Calculated properties

formula	functional	remark	h_F above the outer atomic plane (q = 0) [Å]	atomic charge of F by Bader partitioning, total charge 0 [e]	total magnetic moment (spin only) in charge state -1 [μ_B]	dNN(F–Ge), q = -1 [Å]	h_F above the outer atomic plane (q = -1) [Å]	atomic charge of F by Bader partitioning, total charge -1 [e]
single F atom adsorbed on free-standing puckered GeS monolayer	HSE06	such sites, shapes and spins missed their lab check	1.76	-0.73	0.0	1.79	2.19	-0.77